Compound, Symmetry, System, Functional, Result
Ga2AlN3, P3m1, +1.2% biaxial strain in the (10-10) plane, PET-OMAD-S (machine-learned potential), "energy relative to the unstrained cell 3.639 meV/atom; mean in-plane stress, positive in tension 4.340 GPa"
NaMnAs, P4/nmm, -, PET-OMat-S (machine-learned potential), bulk modulus 40 GPa